Task: estimate the MS2 result for NiAl6 (space group P-1).
Answer: density of states N(E) averaged over approximately EF ± 0.4 eV 0.366 states/eV per atom

Task: estimate the EV93 result for Pd incorporated on the Ni sublattice (Pd(Ni)) (site 2 of 3) in Fe3Ni5 (space group Cmmm) (1 in 20).
Answer: density of states N(E) averaged over approximately EF ± 0.4 eV 0.763 states/eV per atom, near-EF spin polarization -60.55 %, net spin magnetization integrated over the cell 45.83 μB and maximum site-projected spin moment 2.836 μB